Calculations on IrCoCu2Al4 [P4mm] with DFT-PBE yield a mean density of states in a window of roughly ±0.4 eV centred on E$_F$ of 0.261 states/eV per atom, a spin polarisation of the electronic states near the Fermi level of 10.08 % and a maximum site-projected spin moment of 0.738 μ_B.